With HSE06+D3(BJ)-ATM, we obtain for LaTiAl2O6 (space group I-42m) (at a pressure of 1.5 GPa) a calculated E_gap of 2.41 eV.